VHf2S6 (C2/m, monoclinic), sheet, 2L / PBE+D3(BJ) / mean distance to the nearest neighbour: 2.453 Å / height between the outermost atoms: 8.735 Å / mean spacing of the layers: 5.696 Å
face-centered cubic ruthenium (1 1 1) surface, slab thickness = 4.4 Å / PBEsol / mean distance to the nearest neighbour: 2.504 Å / distance between the film's outermost nuclei: 1.976 Å / shortest distance between two atoms: 2.504 Å
Mn2PAs (0 1 0) surface (Pmc21, orthorhombic), slab thickness = 11.8 Å / PBEsol / mean distance to the nearest neighbour: 2.269 Å / distance between the film's outermost nuclei: 10.63 Å / shortest distance between two atoms: 2.181 Å
FeCo (0 1 0) surface (Cmme, orthorhombic), slab thickness = 6.0 Å / PBE / mean distance to the nearest neighbour: 2.412 Å / distance between the film's outermost nuclei: 4.058 Å / shortest distance between two atoms: 2.389 Å
MoTaN (1 0 0) surface (P4/nmm, tetragonal), slab thickness = 6.2 Å / PBE / mean distance to the nearest neighbour: 2.102 Å / distance between the film's outermost nuclei: 4.648 Å / shortest distance between two atoms: 2.009 Å
RuHf, (110) film, approx. thickness 11 Å, Be instead of the outermost Hf / PBEsol / mean distance to the nearest neighbour: 2.505 Å / height between the outermost atoms: 8.523 Å / distance from a replaced site to the nearest atom of the rest of the film: 2.361 Å
Rh3Te2 (Cmcm), (100) surface, 7.4 Å film / PBEsol / mean distance to the nearest neighbour: 2.550 Å / distance between the film's outermost nuclei: 6.206 Å / shortest distance between two atoms: 2.520 Å
CaLiN (0 1 0) surface (Pnma, orthorhombic), slab thickness = 7.3 Å / r2SCAN / mean distance to the nearest neighbour: 2.065 Å / distance between the film's outermost nuclei: 5.509 Å / shortest distance between two atoms: 1.900 Å